Computed values

According to PBEsol, a (100) slab of GaIn₅Sb₆ in C2, no. 5 (6.8 Å thick layer) has a γ_surf of 0.5 J/m^2.